Task: estimate the MACE-MPA-0 (machine-learned potential) result for the (001) surface plane of Ruddlesden-Popper Sr2MnO4 (film thickness 6.3 Å) (remark: not the ground state).
Answer: surface formation energy 0.53 J m-2

Task: estimate the PBE+D4 result for the (001) surface plane of AuGa in Pnma (film thickness 12.9 Å) (remark: doubtful: it includes the strain energy of another functional's geometry).
Answer: surface formation energy 1.28 J m-2

Task: estimate the PBEsol result for the (0001) surface of In in R-3m (5.7 Å film) (remark: doubtful: it includes the strain energy of another functional's geometry).
Answer: surface formation energy 0.44 J m-2
Experimentally, In (phase not stated) has a mean surface energy of 0.674 J/m² (high temperature, printed temperature unit doubtful).

Q: What does LDA give for the (110) surface plane of ordered Mg0.5Zn0.5O in P4/mmm (film thickness 8.5 Å) (remark: doubtful: it includes the strain energy of another functional's geometry)?
A: The surface formation energy is 1.07 J m-2.

Task: estimate the PBEsol result for the (001) surface plane of C54-TiSi2 (film thickness 6.4 Å).
Answer: surface formation energy 2.15 J m-2

Q: What does LDA give for the (110) surface plane of TiVGe4 in F222 (film thickness 8.6 Å) (remark: doubtful: it includes the strain energy of another functional's geometry)?
A: The surface formation energy is 1.86 J m-2.

Q: What does PBE give for the (001) surface plane of Na4SnS4 in P-42_1c (film thickness 7.0 Å)?
A: The surface formation energy is 0.35 J m-2.

Task: estimate the PET-OMat-S (machine-learned potential) result for the (100) surface plane of RuCoSi2 in P2_1 (film thickness 9.1 Å).
Answer: surface formation energy 2.40 J m-2